Simulation summary

Ti$_{2}$FeCo in P4/mmm, #123 | r²SCAN (remark: doubtful: it includes the strain energy of another functional's geometry) | E$_{mix}$ (ref. TiFe and TiCo, both Pm$\bar{3}$m) 4.650 meV atom⁻¹
WMoSi$_{4}$(1 1 0) in Cmme, #67, 3.9 Å thick film | GGA-PBE | calculated band gap 0.00 eV
Mg2H2O3 in P-3m1, sheet, 1 layer | PBE+D3(BJ) | conduction band minimum below the vacuum level 1.09 eV
Li$_{2}$TaNbO$_{6}$ in R3, #146, neutral F at an interstitial site, supercell size: 40 atoms | GGA-PBEsol | total spin moment per cell 1 μ_B | maximum spin magnetic moment on a single atom 0.158 μ_B
LiBGeO$_{4}$(1 0 0) in I$\bar{4}$, #82, 11.3 Å thick film | HSE06 | ionisation energy 8.45 eV
Ir$_{3}$Rh(1 0 0) in I4/mmm, #139, 3.8 Å thick film | GGA-PBE (remark: doubtful: it includes the strain energy of another functional's geometry) | surface energy γ 2.81 J m-2
Ga2NAs in P3m1, (11-20) surface, 9.0 Å film | HSE06 | calculated band gap 0.97 eV
Zn$_{2}$STe(11$\bar{2}$0) in P3m1, #156, 8.1 Å thick film | HSE03 | ionisation energy 5.88 eV
CuPt-ordered Ga$_{2}$AsSb(11$\bar{2}$0), 6.3 Å thick film | GGA-PBEsol (remark: doubtful) | N(E) within ~0.2 eV of E$_{F}$ 0.072 states/eV per atom
Zr$_{2}$Au in I4/mmm, #139 | GGA-PBE | cell parameter a 3.305 Å | c 11.70 Å; vs measured: a = 3.28, c = 11.6 Å (C11b)
Ge3Si in P1, Al substituting for Ge (site 1 of 9), 1 in 27 | GGA-PBEsol | cell parameter a 3.973 Å | unit-cell edge length b 7.961 Å | c 8.888 Å | doped-site bond distance d$_{avg}$, averaged over the 4 nearest neighbours 2.449 Å | ΔV$_{atom}$/V$_{atom}$ 0.335 %
Pb$_{3}$Si$_{2}$C$_{3}$ in P3m1, #156, two-dimensional structure, 1L | r²SCAN | N(E) within ~0.2 eV of E$_{F}$ 0.200 states/eV per atom
GaAl$_{2}$N$_{3}$ in Cm, #8, substitutional Si on the Ga site (site 2 of 2), 1 of 6 replaced | GGA-PBE | cell parameter a 11.58 Å | unit-cell edge length b 3.158 Å | c 7.484 Å | doped-site bond distance d$_{avg}$, averaged over the 4 nearest neighbours 1.793 Å | ΔV$_{atom}$/V$_{atom}$ 0.030 %
SnSi$_{2}$Ge$_{3}$ in P3m1, #156 | r²SCAN | N(E) within ~0.4 eV of E$_{F}$ 0.057 states/eV per atom
ZrSnC2 in P3m1 | GGA-PBE | calculated maximum gap around the Fermi energy 0.616 eV | calculated HOMO-LUMO gap 0.616 eV
TiTaC$_{2}$ in R$\bar{3}$m, #166, neutral Ti vacancy, supercell size: 28 atoms | GGA-PBEsol | mean outward displacement of first-shell atoms from the defect site 0.061 Å | largest displacement magnitude among host-lattice atoms 0.079 Å
AuCuSn$_{2}$(11$\bar{2}$0) in P$\bar{3}$m1, #164, 4.2 Å thick film | GGA-PBEsol | vacuum work function 4.55 eV
In$_{5}$P$_{4}$As(11$\bar{2}$0) in R3m, #160, 8.5 Å thick film | GGA-PBE | conduction band minimum below the vacuum level 4.05 eV
SrCaCu$_{10}$ in P6/mmm, #191, neutral H at an interstitial site, 36-atom supercell, elemental reference states | GGA-PBE | E$_{form}$ 0.19 eV
palladium diphosphide in C2/c, #15 | r²SCAN | shortest interatomic distance d$_{min}$ 2.208 Å
SnGeSi6O16 in C2 | BLYP | hole conductivity effective mass (directional harmonic mean) 3.428 m0
SnGeSeTe(0 1 0) in Cm, #8, 10.4 Å thick film | GGA-PBEsol | surface energy γ 0.35 J m-2
2H-WSSe | GGA-PBE | hole conductivity effective mass (directional harmonic mean) 0.691 m0
Mg$_{2}$PbP$_{2}$ in P$\bar{4}$m2, #115 | PW91 | V/N 22.3 A^3/atom